## CoNiGeSi in P21, #4
MS2 results
DOS(EF): 0.464 states/eV per atom